Formula & Space group & Case & experiment & Method & Remark & Calculated bandgap energy [eV] \\
\hline
ordered Ga$_{0.75}$Al$_{0.25}$P & Amm2 & - & - & LDA & - & 1.43 \\
cubic BaTiO3 & Pm-3m & +0.8% biaxial strain in the (001) plane & unstrained BaTiO3 (Pm-3m): band gap = 3.41 eV (thermal gap from high-temperature equilibrium conductivity (above 600 C), conductivity minimum vs PO2) & PBEsol & - & 1.72 \\
ordered Mg$_{0.5}$Zn$_{0.5}$O & P4/mmm & - & Mg0.5Zn0.5O (alloy): band gap = 4.5 eV (film) & GW (G0W0@PBE) & - & 3.07 \\
Y$_2$GeSiO$_7$ & Cm & - & - & r2SCAN & - & 5.15 \\
TiSnO$_4$ & R$\bar{3}$m & - & - & LDA & - & 1.45 \\
ordered In$_{0.75}$Ga$_{0.25}$P$_{0.5}$As$_{0.5}$ & Amm2 & - & - & PBEsol & doubtful: the gap is so narrow that the bands may be crossed or inverted & 0.07 \\
YSc6InN8 & Pm & - & - & HSE06 & - & 1.22 \\
InGaAlP3 & P3m1 & -2.25% uniaxial strain along [1-100], other dimensions held & - & HSE06@PBE & - & 1.78 \\
Ga$_2$AlAs$_2$Sb & I$\bar{4}$m2 & - & - & HSE06@PBE & - & 0.79 \\
ordered Ta$_{0.5}$Nb$_{0.5}$N & Cm & (010) plane strained biaxially by -1% & - & PBEsol & - & 0.00 \\
NaFeO2 & C2/m & -1% uniaxial strain along [001] & - & PBEsol & - & 0.00 \\
beta-Pd3Mg & Pm-3m & - & - & revPBE & - & 0.00 \\